First-principles data

1. Rh(MeCp)(chd) adsorbed on Rh(211) precovered with 7.3 CO per nm², 1.78 nm² cell, chd: 1,3-cyclohexadiene: r²SCAN+rVV10//rev-vdW-DF2 (remark: the same calculation in rev-vdW-DF2 missed its lab check on clean surfaces; the slab's lower magnetic state isn't used) surface binding energy of the adsorbate, E_b (negative if bound) -2.91 eV
2. hydroxylated monoclinic HfO2(-111), with 2.3 terminal OH and 2.3 bridging OH per nm², reaction O-Ta(NMe2)4* + H2O → O-Ta(NMe2)3(OH)* + HNMe2 (co-reactant's ligand exchange; following O-H* + Ta(NMe2)5 → O-Ta(NMe2)4* + HNMe2; the grafted Ta is bonded to one O and one OH of the surface), 1.31 nm² cell: r²SCAN+rVV10 new Ta-O bond length in the product 2.18 Å
3. amorphous InGaZnO₄ cooled from the melt at 3 K/ps, O atom (neighbours Zn at 1.97 Å (which has 4 O), In at 2.15 Å (5 O), In at 2.18 Å (3 O), Zn at 2.27 Å (5 O); 3.51 Å from the defect) at an O vacancy holding one H (charge -1; as H on metal; the missing O was bonded to 1 In, 1 Ga and 1 Zn; nearest metals Ga at 1.6 Å, In at 1.9 Å, Zn at 1.9 Å, Ga at 3.2 Å and In at 3.5 Å): r2SCAN (remark: such values missed their lab check; a learned potential made the glass; metals trap two of the electrons, and in HSE06 such forms are almost never as stable as charge +1; includes a lasting rearrangement of the glass) ¹⁷O C_Q 3.49 MHz, asymmetry parameter η of the electric field gradient tensor 0.28
4. the aqueous cleavage of the Si-O bond of Si(NH2)2(OH)-OSiH3 (a cluster model of silicon oxynitride) by HF2⁻ with NH4⁺, 3 further explicit waters, etchant at 1 mol/L, its parts already together, associative path: ωB97M-V/SMD//B3LYP-D4 (remark: this method missed its lab check; the change with temperature is unreliable; probably overstates the barrier, as another protonated group would leave first) free energy of activation ΔG_act (80 °C, max. rise from reactants or any prior minimum) 90.5 kJ/mol, log10 k (Eyring, per bond, k in s⁻¹, 80 °C, 1 M preassociated etchant) -0.5
5. decomposition of CH₃CH(CH₃)OH* to CH₃C(CH₃)OH* + H* over Ir(111) in the presence of coadsorbed cyclopentadienyl (Cp) at 1.9 nm⁻², supercell area of 1.61 nm²: rev-vdW-DF2 (remark: this method missed its lab check on clean surfaces' barriers; the layer has a lower arrangement that the search missed; it binds differently on the clean surface; the clean surface's cell may differ in width) difference in gas-referenced transition-state energy between the covered and clean surfaces (covered − clean) 0.17 eV
6. 1.56 at.% V-substituted Ge (Fd-3m, impurity density 6.8×10²⁰ cm⁻³), periodic neutral impurities, r2SCAN lattice of the undoped host, spin-orbit coupling neglected, conduction band minimum taken at the L point: HSE06 on r²SCAN geometries (remark: not checked against measurements) Fermi level depth below the valence band maximum (undoped host, rigid-band approximation, same hole concentration) 0.322 eV, DOS at the Fermi level in the rigid-band approximation (undoped host, same hole density) 3.4e+21 per eV per cm³
7. (0001) surface of β-Si₃N₄ bearing 6.0 NH₂ and 6.0 NH per square nanometer, band of the free N-H stretch of hydrogen-bonded NH2 bonded to Hf and Si (the higher in wavenumber of 2 such; one mode per cell) at the reacting site after the step N-HfCl(NH2)2* + NH3 → N-Hf(NH2)3* + HCl (earlier: HfCl4 binds at N-H and loses Cl as HCl, then NH3 replaces the grafted group's Cl with NH2, releasing HCl (twice)), 1.5 nm² surface cell: PBEsol (remark: the product may have lower forms) d_avg of the bonds involved in the stretching mode 1.021 Å
8. atomic H adsorbed on Al-terminated Ni2Al3(10-11): rev-vdW-DF2 minimum adsorbate–surface H–Al distance 1.61 Å
9. single hydrogen adatom on a bare InP(110) surface: PBEsol (remark: the same calculation in r2SCAN+rVV10 missed its lab check on barriers) lowest hopping diffusion barrier 1.202 eV, adatom migration barrier for hopping in the second most favorable direction 1.297 eV
10. cubic Nb (space group Im3̄m, no. 229), substitutional Ta dopant: PBEsol (remark: a doubtful electronic state; this method missed its lab check) trace of the relaxation volume tensor 0.2 Å^3
11. unsupported 6-cation-layer ZrO₂ (001) slab cleaved from the monoclinic P21/c phase, bare 2×1 supercell of 54 Å² with 2 Sm substituting for Zr and 1 O vacancy, dopants in cation layer 2 from the surface: r²SCAN+rVV10 (remark: this method missed its lab check; includes a lasting rearrangement of the host; the doped film is only metastable with the dopants in the middle; includes a rearrangement of a face with the dopants in the middle) segregation energy relative to the film centre, negative if favourable -0.487 eV per Sm
12. cubic MgZn₃Se₄ (space group P4̄3m, no. 215), Nb atom occupying a Zn lattice site, ordered phase of the alloy: r2SCAN distance between Nb and its nearest neighbor Se in the +3 charge state 2.43 Å, off-centre displacement of the Nb atom at charge +3 0.02 Å, distance between Nb and its nearest neighbor Se in the +2 charge state 2.49 Å, off-centre displacement of the Nb atom at charge +2 0.02 Å, distance between Nb and its nearest neighbor Se in the +1 charge state 2.56 Å, off-centre displacement of the Nb atom at charge +1 0.01 Å